| crystal | space group | case | theory | r²SCAN adsorption energy E_ads of molecularly adsorbed H2O [eV] |
|---|---|---|---|---|
| (10-1) Sb11S18 surface | P1, no. 1 | - | DFT (r2SCAN) | -0.42 |
| (001) Pt8Ni3Co3 surface | C2/m, no. 12 | - | DFT (r2SCAN) | -0.27 |
| (100) Co4NiAgS8 surface | F-43m, no. 216 | - | DFT (r2SCAN) | -0.73 |
| (01-12) PtNi surface | R-3m, no. 166 | - | DFT (r2SCAN) | -0.56 |
| (101) Hg2Cs surface | Imma, no. 74 | - | DFT (r2SCAN) | -0.48 |
| (001) Hf5BN4 surface | I4/m, no. 87 | - | DFT (r2SCAN) | -0.82 |
| Na2PdPtCuAg | Cm | (001) surface | DFT (r2SCAN) | -0.69 |
| (0001) PdRuCo surface | R-3m, no. 166 | - | DFT (r2SCAN) | -0.30 |
| (001) Au2Ir3Mn2 surface | I4/mmm, no. 139 | - | DFT (r2SCAN) | -0.21 |
| (0001) Ti8Ga3N6 surface | P-6m2, no. 187 | - | DFT (r2SCAN) | -0.43 |
| (010) Pt3Si surface | Cmcm, no. 63 | - | DFT (r2SCAN) | -0.42 |
| (0001) ScHf2Ge4VSe12 surface | P3, no. 143 | - | DFT (r2SCAN) | -0.09 |
| (0001) Pt3Na2P surface | R-3m, no. 166 | - | DFT (r2SCAN) | -0.70 |
| (0001) Zr5N6 surface | R-3m, no. 166 | - | DFT (r2SCAN) | -0.40 |
| (11-21) hexagonal NiCoP surface | - | - | DFT (r2SCAN) | -0.80 |
| (11-3) Pt5Ni4 surface | C2/m, no. 12 | - | DFT (r2SCAN) | -0.66 |
| (100) NbTa3GeC3S surface | C2/m, no. 12 | - | DFT (r2SCAN) | -0.14 |
| Ir6ZnGa4Al | Immm | (001) surface | DFT (r2SCAN) | -0.27 |
| (001) Ir3MgGe2 surface | Pnma, no. 62 | - | DFT (r2SCAN) | -0.86 |
| (001) pentavanadium octasulfide surface | C2/m, no. 12 | - | DFT (r2SCAN) | -0.54 |
| (001) Be15Au22Ir10 surface | Pm, no. 6 | - | DFT (r2SCAN) | -0.22 |
| (10-10) niobium monocarbide surface | P63/mmc, no. 194 | - | DFT (r2SCAN) | -0.80 |
| (11-21) diiron phosphide surface | P-62m, no. 189 | - | DFT (r2SCAN) | -0.54 |
| (10-10) GaTa3C2 surface | P63/mmc, no. 194 | - | DFT (r2SCAN) | -0.81 |
| Ru3Pt | Pmma | (001) surface | DFT (r2SCAN) | -0.30 |
| (100) Sc5Se6S2 surface | P4332, no. 212 | - | DFT (r2SCAN) | -1.10 |
| Ni2Cu49Ge6 | R-3 | (0001) surface | DFT (r2SCAN) | -0.30 |
| (101) NiCoSi4 surface | P4/mmm, no. 123 | - | DFT (r2SCAN) | -0.22 |
| (0001) Al2Au2Ta2C surface | P-3m1, no. 164 | - | DFT (r2SCAN) | -0.23 |
| BaCa2Ru2O7 | P42/mnm | (001) surface | DFT (r2SCAN) | -1.15 |
| Ca3Ru2O7 | Cmc21 | (100) surface | DFT (r2SCAN) | -1.02 |
| (010) Ga4GeBiAs2 surface | Pmm2, no. 25 | - | DFT (r2SCAN) | -0.59 |